DFT results

Task: estimate the GGA-PBEsol result for CaLiP [P-62m] (remark: doubtful).
Answer: static dielectric constant κ 16.1

Q: What does PET-MAD-S 1.6 (machine-learned potential) give for Al6N5P [P3m1] (remark: without LO-TO splitting)?
A: The ω_max(Γ) is 828 cm^-1.

Task: estimate the r²SCAN result for anatase TiO2 [I41/amd] (-2% biaxial strain in the (100) plane).
Answer: hole effective mass mh* harmonically averaged over directions 1.442 mₑ, E_strained − E_unstrained 9.596 meV per atom and average in-plane normal stress (+ tensile, − compressive) -7.103 GPa
Experimentally, unstrained TiO2 (anatase, I41/amd) has a hole mass of 0.8 m_e.

Q: What does GGA-PBE give for SnSiGe [Cm]?
A: The a is 13.88 Å, the cell parameter along the b axis is 4.204 Å, the c is 5.975 Å, the mass density is 4.616 g/cc, the average nearest-neighbor distance is 2.497 Å and the conventional-cell β is 115.1 degrees.

Q: What does LAK give for Ta2Br [C2/m] (using the Ta2Cl cell parameters)?
A: The DOS near EF (about ±0.2 eV) is 0.628 states/eV per atom and the Fermi-surface average of vF is 4.303 10⁵ m/s.

Task: estimate the rev-vdW-DF2 result for ScGe2SbTe5 [P3m1] (-1% biaxial strain in the (0001) plane).
Answer: strain along the (0001) plane normal 0.811 %

Task: estimate the MACE-MPA-0 (machine-learned potential) result for Mg4As2O9 [P-3] (P-3 configuration, 67% heteroatomic pairs).
Answer: GH 50.63 GPa, VRH Young's modulus 135.6 GPa and E_rel (reference: P-3c1 ordering, 50% unlike pairs) 79.61 meV per atom

Q: What does GGA-PBEsol give for Ga5Al3As2Sb6 [Pm] (+0.8% uniaxial strain along [010])?
A: The maximum distance from As to its first-shell neighbors is 2.543 Å and the average transverse strain is -0.211 %.

Q: What does GGA-PBEsol give for bcc tantalum?
A: The incompressibility is 212 GPa.
Measurements on Ta (Im-3m) find a bulk modulus of 200 GPa (300 K).

Task: estimate the GGA-PBEsol result for a 2D sheet of gallium telluride (GaTe) (+1.5% in-plane biaxial strain).
Answer: E_strained − E_unstrained 3.669 meV per atom and avg. in-plane σ2D (tension > 0) 1.110 N/m

Q: What does PET-OMat-S (machine-learned potential) give for ordered In0.25Ga0.25Al0.5N [P-4m2] (remark: without LO-TO splitting)?
A: The ω_max(Γ) is 745 cm^-1.

Task: estimate the r2SCAN+rVV10 result for ordered Sn0.5Ge0.5S0.25Se0.75 [Pm] (-1.5% biaxial strain parallel to (001)).
Answer: me* 0.22 mₑ

Task: estimate the PET-OMAD-S (machine-learned potential) result for MoReO6 [Imma] (at 4.5 GPa) (remark: doubtful).
Answer: volume per atom 13.1 Å3/atom

Q: What does GGA-PBE give for Ga3B2As4Sb [R3m] (+2% biaxial strain parallel to (0001))?
A: The a is 3.948 Å, the c is 47.78 Å, the mass density is 5.037 g/cc, the average nearest-neighbor distance is 2.304 Å, the min. B–1NN distance is 2.078 Å and the maximum distance from B to its first-shell neighbors is 2.364 Å.

Task: estimate the GGA-PBE result for HfTi2Mo3N6 [P3m1].
Answer: volume per atom 10.2 Å3/atom

Q: What does r²SCAN give for CuGaSn2O6 [R3] (remark: doubtful)?
A: The DOS near EF (about ±0.2 eV) is 0.143 states/eV per atom.